compound  system  theory  remark  binding energy relative to an isolated S atom (positive if bound) with the Fermi level at the valence band maximum of In₀.₅Ga₀.₅As [eV]
As dangling bond (backed by one As, one Ga and one In) with added S near the interface of Al₂O₃ on As-terminated In₀.₅Ga₀.₅As(001)  in the In₀.₅Ga₀.₅As, 0.9 Å away from interface 1 with Al₂O₃, top (001) face, arsenic termination  HISS  one site in one model; the carrier is trapped on other atoms nearby; the site was built around H, so may be tight; a lower structure may be missing; the passivant also bonds to other atoms; not checked against measurements  3.46